Simulation summary

Within r2SCAN, the (0001) surface of hexagonal NaNbTe2 (P6_3/mmc) (remark: may be polar) is found to have a surface energy of 0.75 J/m2.